Calculated properties

| Compound | System | Theory | Remark | Result |
|---|---|---|---|---|
| I-4 ZnGa2Te4(100) on Fd-3m MgAl2O4(100) | - | r²SCAN+rVV10 | - | shortest distance across 1.94 Å |
| cubic Ni3Ge (111)/hexagonal C (0001) interface | - | r²SCAN+rVV10 | - | work of separation 0.48 J/m²; shortest distance across 3.31 Å; contact potential 0.79 eV |
| hexagonal La10Si8O3 (10-10)/body-centered cubic K (110) interface | - | r²SCAN+rVV10 | - | work of separation 0.71 J/m²; shortest distance across 3.41 Å; contact potential 0.59 eV |
| Fm-3m CeO2(110) on P6/mmm Li3N(10-10) | - | r²SCAN+rVV10 | - | work of separation 1.86 J/m²; shortest distance across 1.89 Å; interface dipole 0.70 eV |
| Fm-3m Ni(111) on Fm-3m NiO(100) | - | r²SCAN+rVV10 | this method failed a lab check: work of separation | work of separation 2.02 J/m² |
| hexagonal Hf5Al3N (10-10)/cubic ZnGa2O4 (110) interface | - | r²SCAN+rVV10 | this method failed a lab check: work of separation | work of separation 2.87 J/m² |
| amorphous Be0.8Ta0.2O1.3 deposited on GaN | - | r²SCAN with hybrid band edges | a learned potential made the glass; this method failed a lab check: barrier for electrons | electron barrier 2.295 eV |
| substitutional In on the Si site at the TiSi(101)/Si(001) interface | 1.69×10¹⁴ per cm² | HSE | an idealized interface; the same calculation in r2SCAN failed its lab check | segregation energy (from the interior of Si) -1.25 eV; segregation energy (from the interior of TiSi) -1.80 eV; partition energy (inside TiSi less inside Si) 0.55 eV; shift of the electron barrier (doped less clean) 0.03 eV |
| hexagonal YSi2 (10-10)/α-CaF2 (111) interface | - | r²SCAN+rVV10 | - | shortest distance across 2.29 Å; interface dipole 1.07 eV |
| monoclinic HgCdO2 (100)/rhombohedral Bi2Se3 (0001) interface | - | r²SCAN+rVV10 with HSE06 band edges | - | valence offset (film less substrate) -0.50 eV |
| ε-Cu15Si4 (100)/L-Mg2NF (001) interface | - | r²SCAN+rVV10 | - | shortest distance across 1.84 Å; interface dipole 2.19 eV |
| amorphous Al2O3–largely disordered CrMg interface, interfacial oxygen 2 nm⁻² | - | r²SCAN with HSE06 band edges | a learned potential made the glass; doubtful | hole barrier 5.038 eV |